- amorphous InGaZnO_x (In/Ga/Zn molar ratio 1/1/2), Zn atom (neighbours O at 2.00, 2.06, 2.06, 2.12, 2.17 and 2.32 Å; nearest metal Zn at 2.95 Å; 3.95 Å from the defect) at interstitial H (charge 0; as H on metal; nearest metals Zn at 1.7 Å, In at 2.2 Å, Zn at 2.4 Å, Zn at 2.6 Å and Zn at 3.2 Å): r²SCAN (remark: a learned potential made the glass; the structure isn't a minimum in HSE06; this form is never the stable one in HSE06) atomic s spin population ρ$_{s}$ in the PAW sphere 0.000 electrons, α minus β p-electron population in the atom's PAW sphere 0.000 electrons, l = 2 spin population in the atom's PAW augmentation sphere 0.010 electrons
- gaseous InH3(CO), name: carbonyltrihydridoindium: ωB97M-V//ωB97X-D3(BJ) (remark: not checked against measurements) vertical ionization energy 10.33 eV, IP_ad (cation is a complex of weakly interacting fragments) 9.35 eV, adiabatic EA 0.55 eV, E(neutral) − E(anion) at the anion's equilibrium geometry 1.48 eV
- 4H-SiC (space group P63mc), interstitial B, 4H polytype, charge +3, no free-carrier scattering, 1e20 defects/cm³: PBEsol (partly with r2SCAN force constants) + T-matrix and Boltzmann transport (remark: the same calculation in r2SCAN missed its lab check on dopants that give free carriers; the defect's scattering is probably a little low; from a small supercell, whose images affect the defect strongly) 300 K lattice thermal conductivity k$_{⊥c}$ 322 W/(m K), lattice contribution to the thermal conductivity in the c direction at 300 K 277 W/(m K)
- Si at the Σ7 (321)[-111] symmetric tilt grain boundary in fcc Ir, substituting for Ir, 3.62 solute atoms per nm²: LAK + Landauer transport (remark: the same calculation in r2SCAN missed its lab check on pure metals' clean boundaries; the solute changed the boundary's structure; the functionals differ widely on the added resistance; may not be converged) added area-specific resistance vs. the undoped boundary -0.093 fΩ m², area-specific resistance 0.723 fΩ m², ⟨R⟩, average electron reflection probability 58.8 %, Landauer conductance per unit area 0.8132 ×10¹⁵ S/m²